| formula | symmetry | theory | remark | elastic-constant Debye temperature TD [K] | experiment |
|---|---|---|---|---|---|
| monoclinic Ca2Nb2O7 | C2/m, No. 12 | PBEsol | - | 383.4 | - |
| orthorhombic YPd3Au4 | Immm, No. 71 | PBEsol | - | 220.9 | - |
| K2NH5 | Cm | r2SCAN | - | 250.1 | - |
| tetragonal Ni5PtAl2 | I4/mmm, No. 139 | EAM (force field) | - | 305.9 | - |
| orthorhombic NdRu2CP | Cmcm, No. 63 | PET-OMat-S (machine-learned potential) | - | 406.5 | - |
| monoclinic InGaS2Se | Cm, No. 8 | PBEsol | - | 210.0 | - |
| Ni2Cu4Sn7Sb | Pm | PET-OMat-S (machine-learned potential) | - | 225.3 | - |
| hexagonal SrPtGa | P-6m2, No. 187 | PBEsol | - | 178.7 | - |
| La2Ni2Zn | C2/m | PBEsol | - | 212.6 | - |
| MgFeAlO4 | Imma | r2SCAN | not the ground state | 745.1 | MgFeAlO4 (spinel, Fd-3m): Debye temperature = 500 K |
| Zr3CoGe2 | Pnma | PBEsol | - | 387.3 | - |
| rhombohedral Mg2Cd3S3Se2 | R3m, No. 160 | PBEsol | - | 226.7 | - |
| orthorhombic Al5P2AsSb2 | Imm2, No. 44 | SevenNet-0 (machine-learned potential) | - | 312.9 | - |
| orthorhombic Ti2RuCoSi2 | Pmn2_1, No. 31 | PBEsol | - | 527.8 | - |
| Cu8Au | Immm | EAM (force field) | - | 232.4 | - |
| monoclinic BeZn3SeTe3 | Cm, No. 8 | HISS | - | 266.6 | - |
| monoclinic Hf6B3N2 | C2/m, No. 12 | PET-OMat-S (machine-learned potential) | - | 420.8 | - |
| monoclinic Li2HgHF6 | C2/m, No. 12 | PBEsol | - | 318.9 | - |
| Ru3Pt2Ag | Cm | PBEsol | - | 387.6 | - |
| Zr3TiNi8 | Immm | PET-OMat-S (machine-learned potential) | - | 311.7 | - |
| cubic Ti2CrCo | Fm-3m, No. 225 | PBEsol | - | 462.1 | - |
| tetragonal Co2NbGe2 | I4/mmm, No. 139 | HSE06 | - | 440.8 | - |
| orthorhombic ordered Sc0.5In0.5N | Pmc2_1, No. 26 | r2SCAN | - | 409.5 | - |
| rhombohedral SrLaBiZrO6 | R3, No. 146 | r2SCAN | doubtful: two programs disagree under PBEsol | 319.3 | - |
| monoclinic Ti2CSn | C2/m, No. 12 | PBEsol | - | 454.8 | - |
| orthorhombic In3GaAlSb5 | Imm2, No. 44 | PBEsol | - | 217.3 | - |
| orthorhombic Cu2SiSe3 | Imm2, No. 44 | PBEsol | - | 290.1 | - |
| monoclinic FePtMn3Ni3 | Pm, No. 6 | PET-OMat-S (machine-learned potential) | - | 309.6 | - |
| SrPb2SnO | P4/mmm | SevenNet-l3i5 (machine-learned potential) | - | 148.3 | - |
| cubic Ba6SnGeO2 | Fm-3m, No. 225 | LDA | - | 234.2 | - |
| orthorhombic Ba2Sb2O7 | Cmcm, No. 63 | MACE-MPA-0 (machine-learned potential) | - | 349.2 | - |
| tetragonal CaPdAuAg | I-4m2, No. 119 | PBEsol | - | 243.9 | - |